tetragonal Co2NiPd11Sb2 [I4/mmm] by PBEsol -> net magnetization 0.43 μB per atom
BaMnFeP2, (100) film, about 8 Å thick, with Co for the outermost Mn by r2SCAN -> net magnetization 0.60 μB per atom
(11-20)-oriented hexagonal AgAlCo2 surface [P-6m2], 8.0-Å-thick slab by r2SCAN -> net magnetization 0.83 μB per atom
Ba3Fe2ZnO9 [P-3m1] by PBEsol -> net magnetization 0.41 μB per atom
F8Ni2Pt, (001) surface slab, ~8 Å thick, indexed on the ordered crystal's axes by HSE06 (remark: not the ground state) -> net magnetization 0.36 μB per atom
tetragonal FeMn3Ni2 [P4/mmm] by r2SCAN (remark: doubtful: it relaxed to a cell whose proportions differ from the given one's by over 8%) -> net magnetization 2.60 μB per atom
CoCu2Al [C2/m], (010) surface, 4.0 Å film by PBEsol (remark: doubtful) -> net magnetization 0.16 μB per atom
(10-10)-oriented trigonal Co5Fe surface [P-3m1], 6.8-Å-thick slab by HSE06 (remark: doubtful: the cells may differ in a second way, such as a distortion that only some of them made, so their differences needn't come from the stated change) -> net magnetization 2.04 μB per atom